{"compound": "hexagonal niobium disilicide", "space_group": "P6222", "system": "zinc dopant on a niobium site, element-rich limits at μ_i = μ_i(pure element) or where a vacancy formation energy reaches zero, other compounds neglected", "method": "PBEsol on r2SCAN geometries", "remark": "not checked against measurements", "dissolution energy of Zn from bulk Zn (Nb-rich) [eV]": 3.67, "dissolution energy of Zn from bulk Zn (Si-rich) [eV]": 1.70}
{"compound": "cubic trinickel silicide", "space_group": "Pm-3m", "system": "tantalum dopant on a silicon site", "method": "optB86b-vdW on r2SCAN geometries", "remark": "not checked against measurements", "Ta impurity formation energy, referenced to bulk Ta and bulk Si [eV]": 0.56}
{"compound": "hexagonal tantalum(III) nitride", "space_group": "P-62m", "system": "nickel dopant on a nitrogen site", "method": "RPBE on r2SCAN geometries", "remark": "not checked against measurements; may not be converged with the cell's size", "defect formation energy of dissolved Ni, chemical potentials set by bulk Ni and N2 [eV]": 5.54}
{"compound": "V2AlC", "space_group": "P63/mmc", "system": "Pt on C's site", "method": "PBEsol on r2SCAN geometries", "remark": "not checked against measurements", "solution energy of Pt relative to bulk Pt and diamond [eV]": 5.55}
{"compound": "orthorhombic zirconium disilicide", "space_group": "Cmcm", "system": "rhodium interstitial", "method": "PBEsol on r2SCAN geometries", "remark": "not checked against measurements", "dissolution energy of Rh, referenced to bulk Rh [eV]": -1.14}
{"compound": "cubic intermetallic OsAl", "space_group": "Pm-3m", "system": "lithium dopant on an osmium site, element-rich limits at μ_i = μ_i(pure element) or where a vacancy formation energy reaches zero, other compounds neglected", "method": "PBEsol on r2SCAN geometries", "remark": "not checked against measurements", "dissolution energy of Li from bulk Li (Os-rich) [eV]": 0.34, "dissolution energy of Li from bulk Li (Al-rich) [eV]": -0.36}
{"compound": "hexagonal vanadium(III) nitride", "space_group": "P-6m2", "system": "rhenium dopant on a vanadium site", "method": "optB86b-vdW on r2SCAN geometries", "remark": "not checked against measurements", "Re impurity formation energy, referenced to bulk Re and bulk V [eV]": 2.10}
{"compound": "RuO2", "space_group": "P42/mnm", "system": "F trapped at a vacancy of Ru, F next to 2 Ru and 2 O, host O displaced off the lattice sites, including the vacancy's formation, F taken from F2 gas, removed Ru referred to the pure element", "method": "PBEsol on rescaled r2SCAN geometries", "remark": "not checked against measurements; run without spin, though r2SCAN would give the crystal moments", "E_sol (no ZPE) [eV]": 2.92, "impurity solution energy after r2SCAN zero-point correction [eV]": 2.95}
{"compound": "hexagonal tantalum aluminum carbide Ta2AlC", "space_group": "P63/mmc", "system": "sodium dopant on an aluminum site", "method": "RPBE on r2SCAN geometries", "remark": "not checked against measurements", "Na impurity formation energy, referenced to bulk Na and bulk Al [eV]": 2.79}
{"compound": "hexagonal dipalladium silicide", "space_group": "P-62m", "system": "sodium dopant on a palladium site, lowest-energy inequivalent site", "method": "PBEsol on r2SCAN geometries", "remark": "not checked against measurements", "Na impurity formation energy, referenced to bulk Na and bulk Pd [eV]": 1.12}
{"compound": "TaB2", "space_group": "P6/mmm", "system": "Si on B's site", "method": "optB86b-vdW on r2SCAN geometries", "remark": "not checked against measurements", "Si impurity formation energy, referenced to bulk Si and bulk B [eV]": 3.61}
{"compound": "interstitial Fe in organosilicate glass (SiCOH) with a CH3/Si ratio of 2/3", "system": "charge q = +1, E_F − E_VBM = E_g/2, mean of the per-cell minimum-energy sites", "method": "DD-PBE0 on r2SCAN geometries", "remark": "not checked against measurements; the glass is a bond-switching model", "solution energy relative to a free Fe atom [eV]": -1.29}
{"compound": "tetragonal niobium trialuminide", "space_group": "I4/mmm", "system": "magnesium dopant on a niobium site", "method": "PBEsol on r2SCAN geometries", "remark": "not checked against measurements", "Mg impurity formation energy, referenced to bulk Mg and bulk Nb [eV]": 2.61}
{"compound": "TaC", "space_group": "Fm-3m", "system": "He trapped at a vacancy of Ta, He next to 6 C, including the vacancy's formation, He taken from He gas, removed Ta referred to the pure element", "method": "r2SCAN+rVV10 on rescaled r2SCAN geometries", "remark": "not checked against measurements", "E_sol (no ZPE) [eV]": 4.47, "impurity solution energy after r2SCAN zero-point correction [eV]": 4.58}
{"compound": "trigonal tungsten hemicarbide", "space_group": "P-31m", "system": "zinc dopant on a carbon site, lowest-energy inequivalent site, rich limits bounded by the elemental phases or spontaneous vacancy formation, competing compounds not considered", "method": "PBEsol on r2SCAN geometries", "remark": "not checked against measurements", "dissolution energy of Zn from bulk Zn (W-rich) [eV]": 4.14, "dissolution energy of Zn from bulk Zn (C-rich) [eV]": 4.35}
{"compound": "RuSi", "space_group": "Pm-3m", "system": "Fe on Ru's site", "method": "optB86b-vdW on r2SCAN geometries", "remark": "not checked against measurements", "Fe impurity formation energy, referenced to bulk Fe and bulk Ru [eV]": 0.57}
{"compound": "amorphous phase of Ta2O5", "system": "one triplet O2 molecule, at the minimum-energy site of one simulation cell, centre 2.45 Å from the closest atom of the guest-free glass, closest contact O···O = 2.60 Å", "method": "r2SCAN+rVV10", "remark": "not checked against measurements; a learned potential made the glass; the search can miss sites where the gas takes an electron or reacts", "solution energy (relative to the free gas, negative if bound) [eV]": 0.00, "ZPE correction to the solution energy [eV]": 0.05}
{"compound": "hexagonal molybdenum monocarbide", "space_group": "P-6m2", "system": "zinc dopant on a molybdenum site, element-rich limits at μ_i = μ_i(pure element) or where a vacancy formation energy reaches zero, other compounds neglected", "method": "optB86b-vdW on r2SCAN geometries", "remark": "not checked against measurements", "dissolution energy of Zn from bulk Zn (Mo-rich) [eV]": 4.21, "dissolution energy of Zn from bulk Zn (C-rich) [eV]": 3.76}
{"compound": "amorphous LaAlO3", "system": "one N2 molecule, at one cell's lowest site, centred 2.17 Å from the nearest atom of the undisturbed glass, closest contact N to O 2.69 Å", "method": "r2SCAN+rVV10", "remark": "not checked against measurements; a learned potential made the glass; bonds of the glass change; counted from a lower form of the glass", "solution energy (relative to the free gas, negative if bound) [eV]": 0.36, "ZPE correction to the solution energy [eV]": 0.05}